Compound; Symmetry; Case; Method; Remark; Result
Sr2RhCoSi2; P-4m2; Pb substituting for Si, doped with 25% lead; TASK; -; density of states within about 0.4 eV of the Fermi level 0.528 states/eV per atom
CuNO3 (cuprous nitrate); R-3c; Ag substituting for Cu, site fraction 1/8; LDA; doubtful: it includes the strain energy of another functional's geometry; substitution energy 0.59 eV
Cr3Ge; Pm-3n; Pd substituting for Ge, doped with 25% palladium; r2SCAN; -; "lattice constant a 4.569 Å; mean distance from the doped site to its 12 nearest neighbours 2.591 Å; change in volume per atom 1.496 %"
Sr2PdAuIn4; Amm2; -; r2SCAN; -; "lattice constant a 7.865 Å; lattice constant b 4.573 Å; lattice constant c 11.24 Å"